Simulation summary

At the BEEF-vdW level, Y₂Ti₂Rh₃ (No. 166) shows a calculated band gap E_g of 0.0 eV. According to DFT-r2SCAN, Mn₃PO₇ (No. 160) has a calculated band gap E_g of 0.0 eV. At the DFT-PBEsol level, GdY₃Cu₂O₈ (No. 38) (uniaxial [010] strain of +2%) shows a calculated band gap E_g of 0.0 eV. According to DFT-HSE06, CaCu₂Se₂ (No. 164) has a calculated band gap E_g of 1.9 eV.